Computed values

[DFT (PBE)] TiReSi in P-62m, No. 189, neutral silicon vacancy (V_Si) (6-fold site), supercell of 27 atoms: density of states within about 0.4 eV of the Fermi energy = 0.588 states/eV per atom
[DFT-LDA] SrPtAs in P63/mmc, No. 194, calcium-on-strontium substitution (Ca_Sr), 25% Ca doping (remark: doubtful): density of states within about 0.4 eV of the Fermi energy = 0.549 states/eV per atom
[DFT (PBE)] ditantalum silicide (Ta2Si) in Ibam, No. 72, niobium-on-tantalum substitution (Nb_Ta), biaxial ε∥ = -1% on (100), 25% Nb: density of states within about 0.4 eV of the Fermi energy = 0.604 states/eV per atom
[SCAN] CuBiOTe in P4/nmm, Sb substituting for Te, 1 in 8: density of states within about 0.4 eV of the Fermi energy = 0.170 states/eV per atom
[DFT (PBEsol)] fluorite-type cobalt disilicide in Fm-3m, No. 225: density of states within about 0.4 eV of the Fermi energy = 0.352 states/eV per atom
[DFT (PBE)] Ru3IrNi2Al6 in P4mm, No. 99, neutral aluminum-on-nickel antisite (Al_Ni) (site 2 of 2), supercell of 24 atoms: density of states within about 0.4 eV of the Fermi energy = 0.353 states/eV per atom
[r²SCAN+rVV10] LiTi3Se6 in P-3m1, neutral Ti vacancy (site 1 of 2), 30-atom cell: density of states within about 0.4 eV of the Fermi energy = 0.399 states/eV per atom
[DFT (PBEsol)] Ba2Pb2ZrNb3O12 in I4mm: density of states within about 0.4 eV of the Fermi energy = 0.284 states/eV per atom, alloy formation enthalpy from the P4/mmm parent compounds BaPbNb2O6 and BaPbZr2O6 = 10.77 meV atom⁻¹
[r²SCAN+D3(BJ)] ZrSnS2Se2 in P2/m (remark: doubtful): density of states within about 0.4 eV of the Fermi energy = 0.092 states/eV per atom
[r2SCAN meta-GGA] LiPdGa2 in Fm-3m, No. 225, neutral palladium vacancy (V_Pd), supercell of 32 atoms: density of states within about 0.4 eV of the Fermi energy = 0.248 states/eV per atom
[DFT (PBE)] Zr2MoRh3 in R-3m, No. 166, (0001) biaxial strain ε = -1.5% (a {111} plane of the underlying cubic structure): density of states within about 0.4 eV of the Fermi energy = 0.911 states/eV per atom
[DFT-LDA] Ba2TaSnO6 in P4/mmm, No. 123: density of states within about 0.4 eV of the Fermi energy = 0.085 states/eV per atom